Calculated properties

r²SCAN+rVV10 run on Ta2O5 (amorphous), reaction Ta-O + H2S → Ta-SH + H-O of one molecule with one Ta-O bond, at one 1.87 Å bond picked as typical, with the attacked Ta bonded to 6 O, and the leaving O to 2 Ta at an angle of 135° to the bond, in the product (remark: a learned potential made the glass; other bonds change too; the molecule splits at another bond first; the attacked bond doesn't fully break) finished: Ta–O distance (attacked atom to leaving atom) = 2.08 Å, separation between the Ta under attack and the incoming molecule's S = 2.64 Å, distance between the S of the molecule and the transferred H = 2.41 Å, interatomic distance between the departing O and the migrating H = 1.00 Å